Computed values

Cd2SSe in I212121, +2% biaxial strain in the (001) plane, other dimensions held | DFT-LDA | electron band mass 0.05 m_0